1. Nb₃Ti₄ [I4/mmm], (1 1 0) facet, 9.2 Å slab: r2SCAN surface energy σ 2.00 J m-2
2. ZnKSb [P6₃/mmc]: HSE06 calculated energy gap 1.24 eV
3. InAlGa₆SrBa [Imm2]: PBEsol E_f -0.40 eV per atom
4. rorisite (CaFCl) [P4/nmm], neutral Cl vacancy, 48-atom cell: PBEsol net μ_spin per cell 1 μB, highest spin moment of any atom 0.024 μB
5. Au₂ClF₃ [C2]: optB88-vdW density of states within about 0.4 eV of the Fermi energy 0.427 states/eV per atom, excess enthalpy over a mechanical mixture of Cmce AuF₂ and Cmce AuCl₂ -3.487 meV/atom
6. ordered ZrSe₁.₅Te₀.₅ [C2/m]: HSE06+D3(BJ) calculated largest eigenvalue gap in the neighborhood of the Fermi level 0.374 eV, calculated ε(lowest unoccupied) − ε(highest occupied) 0.374 eV
7. Co₄TaTi₅ [P4/mmm]: PBEsol E_f -0.33 eV per atom
8. SnAu₂In₂ [P3̄m1], (101̄1) facet, 10.1 Å slab: rev-vdW-DF2 work function 4.57 eV
9. TaMo₂TiS₈ [P6̄m2], Fe atom occupying a Mo lattice site (Fe_Mo), 1 in every 6 substituted: rVV10 (remark: doubtful) net μ_spin per cell 0.983 μB
10. RbFe2Te3 [C2221], Mn substituting for Fe, 1 in 8: HSE06 (remark: doubtful: the cells may differ in a second way, such as a distortion that only some of them made, so their differences needn't come from the stated change) density of states within about 0.4 eV of the Fermi energy 0.008 states/eV per atom
11. Mo₂WSe₂Te₄ [P6̄m2], Bi atom occupying a Te lattice site (Bi_Te) (site 2 of 2), 1 in every 16 substituted: TM (remark: doubtful: it includes the strain energy of another functional's geometry) substitution energy 1.33 eV
12. Ca4H3F5 [Pm]: SCAN (remark: doubtful: it includes the strain energy of another functional's geometry) E_f -2.88 eV per atom
13. Pt₄Rh₄W [I4/mmm], (1 1 0) facet, 11.5 Å slab: PBEsol density of states within about 0.2 eV of the Fermi energy 1.024 states/eV per atom
14. Nb2Pt3 [Immm], (001) surface, 21.2 Å film: vdW-DF3-opt1 work function 5.46 eV
15. RuB2 [Pmmn], Si substituting for Ru, 25% Si: EV93 density of states within about 0.4 eV of the Fermi energy 0.335 states/eV per atom
16. H2MnOCl2 [Pnma], (100) surface, 4.4 Å film: HSE06 IP 6.77 eV
17. Hf₅CN₄ [I4/mmm]: r2SCAN lattice constant a 3.214 Å, c-axis length 22.79 Å
18. ordered Mg₀.₂₅Cd₀.₇₅Te [Cm]: r2SCAN lattice constant a 17.11 Å, b lattice parameter 4.621 Å, c-axis length 7.993 Å
19. ZnCd₂MgO₄ [Cm], N atom occupying an O lattice site (N_O) (site 6 of 8), with 6.25% nitrogen: PBEsol net μ_spin per cell 1 μB, highest spin moment of any atom 0.528 μB
20. ScNbO4 [C2/m], (110) surface, 3.7 Å film: r2SCAN CBM depth below vacuum 2.93 eV
21. Pb₂CaTe₃ [P3̄m1], neutral Ca vacancy defect (Vac_Ca), 24 atoms/cell: r2SCAN average outward breathing displacement of the defect's nearest neighbours 0.065 Å, displacement d_max of the most displaced host atom 0.173 Å
22. L12 AgPt₃ [Pm3̄m], Re atom occupying an Ag lattice site (Re_Ag), 1 in every 8 substituted: AM05 (remark: doubtful: it includes the strain energy of another functional's geometry) substitution energy -0.75 eV
23. Cu₂PdHf₂ [P4/mbm], (1 0 0) facet, 13.6 Å slab: LDA (remark: doubtful: it includes the strain energy of another functional's geometry) surface energy σ 2.20 J m-2
24. Co₃FeZr₄ [I4/mmm]: PBEsol (remark: doubtful: it relaxed to a cell whose proportions differ from the given one's by over 8%) density of states within about 0.4 eV of the Fermi energy 0.901 states/eV per atom, electron spin polarization in an energy window around EF 8.61 %, highest spin moment of any atom 0.947 μB
25. Rh3Sn [P63/mmc], (10-10) surface, 4.8 Å film: r2SCAN density of states within about 0.2 eV of the Fermi energy 1.122 states/eV per atom
26. NbZrHfS₆ [P312], atomically thin sheet, 1 monolayer: rVV10 work function 5.54 eV
27. RuLaBa₂O₆ [P1̄], neutral La-on-Ba antisite defect (La_Ba), 30 atoms/cell: r2SCAN0 (remark: not the ground state; doubtful) calculated largest eigenvalue gap in the neighborhood of the Fermi level 1.145 eV
28. AgAl3AsPTe2 [I212121]: HSE06 effective mass of electrons 0.38 mₑ
29. Cu₄Ba₃P₄ [P3̄m1], Zr atom occupying a Ba lattice site (Zr_Ba) (site 2 of 2), 1 in every 9 substituted: vdW-DF3-opt2 density of states within about 0.4 eV of the Fermi energy 0.364 states/eV per atom
30. GaB₂P₃ [Imm2], (1 0 0) facet, 5.1 Å slab: HISS CBM depth below vacuum 5.54 eV
31. Ag₂BaGeS₄ [I222], (1 0 0) facet, 10.0 Å slab: HSE06 (remark: doubtful: a label or description may not fit the structure that was computed) CBM depth below vacuum 3.66 eV
32. InPS₂Se₂ [C2]: PBEsol compression modulus 20 GPa